Computed values

Crystal	Symmetry	Theory	Result	experiment
AgBiO2	C2/c	hybrid DFT (HSE06)	calculated minimum direct band gap 2.71 eV; ρ_calc 6.37 g/cm3; formation energy with respect to competing phases 38 meV/atom	-
LuTl2LiCl6	Fm-3m, #225	hybrid DFT (HSE06)	calculated minimum direct band gap 5.38 eV	-
Ruddlesden-Popper TiSr2O4	I4/mmm, #139	r²SCANh	calculated minimum direct band gap 3.47 eV; ρ_calc 5.05 g/cm3; formation energy with respect to competing phases -11 meV/atom	density 4.7 g/cm³
orthorhombic BaH2	-	hybrid DFT (HSE06)	calculated minimum direct band gap 4.43 eV	-
MgAl2H8	P2	hybrid DFT (HSE06)	calculated minimum direct band gap 4.64 eV	-
AlCa2SbO6	P21/c, #14	hybrid DFT (HSE06)	calculated minimum direct band gap 5.24 eV	-
BePb2O3	R32, #155	hybrid DFT (HSE06)	calculated minimum direct band gap 4.01 eV	-
MgCs2BrCl3	Pnma, #62	DFT (r2SCAN)	calculated minimum direct band gap 5.51 eV	-
BeAlCrO4	Pnma	r²SCAN+U	calculated minimum direct band gap 4.03 eV	-
VMoO5	P4/n	hybrid DFT (HSE06)	calculated minimum direct band gap 3.10 eV	optical gap 0.9 eV (direct allowed extrapolation, lower of two edges, photoacoustic spectroscopy)
ScRbF4	Cmc21, #36	r²SCAN+rVV10	calculated minimum direct band gap 6.94 eV	-
ZnTiN2	I41/amd	hybrid DFT (HSE06)	calculated minimum direct band gap 1.52 eV	-
TaKS3	P63mc, #186	HSEsol	calculated minimum direct band gap 0.66 eV; ρ_calc 4.21 g/cm3; formation energy with respect to competing phases 48 meV/atom	-
CrMnRb2O4	Pc, #7	DFT (r2SCAN)	calculated minimum direct band gap 1.64 eV	-
Mo10Ag6O33	P-1, #2	r²SCAN+rVV10	calculated minimum direct band gap 1.97 eV	-
MnAgNaTe2	Fdd2, #43	DFT (r2SCAN)	calculated minimum direct band gap 1.94 eV	-
MoSI	F-43m, #216	rev-vdW-DF2	calculated minimum direct band gap 1.00 eV	-
Lu3YO6	R3	hybrid DFT (HSE06)	calculated minimum direct band gap 5.96 eV; ρ_calc 8.48 g/cm3; formation energy with respect to competing phases 49 meV/atom	-
RbAu3Se2	P-3m1	DFT (r2SCAN)	calculated minimum direct band gap 2.20 eV	-
BiAgS2	Fd-3m, #227	hybrid DFT (HSE06)	calculated minimum direct band gap 2.29 eV	-
Na2SrHgP2	Pmc21	hybrid DFT (HSE06)	calculated minimum direct band gap 0.64 eV	-
FeNaO3	R-3, #148	DFT (PBE)	calculated minimum direct band gap 0.94 eV	-
Si2O5H2	P21, #4	r²SCAN+rVV10	calculated minimum direct band gap 6.32 eV	-
TaBiSr2O6	R3, #146	hybrid DFT (HSE06)	calculated minimum direct band gap 4.23 eV; ρ_calc 7.22 g/cm3; formation energy with respect to competing phases 50 meV/atom	-